Calculated properties

| crystal | space group | theory | remark | formation energy [eV atom⁻¹] |
|---|---|---|---|---|
| CsK3Cl4 | Cmmm | MACE-MPA-0 (machine-learned potential) | - | -2.04 |
| PtB2 | Pmmn | rSCAN | - | 0.21 |
| tetragonal strontium zinc tin silicide SrZn2SnSi | #107 | HSE06 | doubtful: it includes the strain energy of another functional's geometry | -0.30 |
| Ba3Au2Hg2As4 | P-3m1 | TPSS | doubtful: it includes the strain energy of another functional's geometry | -0.73 |
| cubic Mg4ZnCd3Al4 intermetallic | #215 | LDA | doubtful: it includes the strain energy of another functional's geometry | 0.08 |
| tetragonal CuTl3P2Te2 | #115 | PBEsol+D3(BJ) | doubtful: it includes the strain energy of another functional's geometry | 0.15 |
| tetragonal B2CS | #122 | HSE06 | - | -0.23 |
| monoclinic Ge2STeSe2 | #8 | rVV10 | - | -0.14 |
| Ba2HfTaO6 | P4/mmm | r2SCAN | - | -3.38 |
| orthorhombic lanthanum titanium aluminum carbide La3Ti3Al2C2 | #69 | SCAN | - | -0.22 |
| MgZn3STeSe2 | Pmm2 | PBEsol | - | -0.72 |
| rhombohedral lead zinc tin telluride Pb2ZnSnTe4 | #166 | OFR2 | doubtful: it includes the strain energy of another functional's geometry | -0.32 |
| SrAg2Al | R3m | PBEsol | - | -0.19 |
| trigonal NaFeO6Cl | #149 | PBEsol | - | -0.56 |
| monoclinic magnesium lead tin selenide Mg2PbSnSe4 | #10 | LDA | doubtful: it includes the strain energy of another functional's geometry | -0.83 |
| tetragonal LaPtGe2Sn | #107 | r2SCAN+rVV10 | - | -0.75 |
| cubic Ti2MoNi intermetallic | #225 | PBEsol | - | -0.29 |
| monoclinic Pb5SeTe4 | #12 | r2SCAN | - | -0.54 |
| orthorhombic Pb4Se2STe | #65 | optB88-vdW | doubtful: it includes the strain energy of another functional's geometry | -0.57 |
| Al5As2Sb3 | Imm2 | r2SCAN | - | -0.39 |
| rhombohedral FrBe2BO3F2 | #155 | BEEF-vdW | - | -2.88 |
| monoclinic tungsten vanadium nitride W3VN4 | #6 | r2SCAN | - | -0.42 |
| tetragonal scandium zirconium niobium oxide ScZr2NbO8 | #82 | SevenNet-0+D3(BJ) (machine-learned potential) | - | -3.23 |
| tetragonal Ca2SbH | #129 | PBEsol | - | -0.94 |